Computed values

formula, system, method, remark, net areal density of Mo atoms added per cycle at 200 °C [atoms/nm²], net areal density of Mo atoms added per cycle at 300 °C [atoms/nm²], net areal density of Mo atoms added per cycle at 400 °C [atoms/nm²]
molybdenum thermal ALD on the Mo(110) surface by alternating MoCl5 and N2H4 pulses, "doses: 10 Pa for 2 s then 100 Pa for 10 s, with 5 s purges", a mean-field microkinetic model on rev-vdW-DF2 (worse than guessing on published processes), "this model missed its lab check; saturation is unsure, as dense layers rebuild the surface; no growth of Mo, with solid MoN favoured; that may be false, as this functional puts deposition too far uphill", 0.00, 0.00, 0.00